Calculated properties

## diamond (carbon), Zn at an interstitial site, charge -1, 1 unpaired electron
PBEsol (partly with r2SCAN force constants) + T-matrix results
remark: not checked against measurements; leaves out scattering by the defect's spin or reorientation; from a small supercell, whose images affect the defect strongly
lowest frequency of resonant phonon scattering, identified from phase shifts, sharp or broad: 6.8 THz

## beta-carborundum, Ge dopant on a Si site, neutral
PBEsol (partly with r2SCAN force constants) + T-matrix results
remark: not checked against measurements
lowest frequency of resonant phonon scattering, identified from phase shifts, sharp or broad: 6.4 THz

## β-gallium sesquioxide in No. 12, Si at an interstitial site, charge +4
HSE06 (partly with r2SCAN force constants) + T-matrix results
remark: not checked against measurements; the defect's scattering is probably a little low; a charged defect's resonance can depend on the cell's size; rough, as a distortion around the defect is nearly unstable
lowest frequency of resonant phonon scattering, identified from phase shifts, sharp or broad: 0.69 THz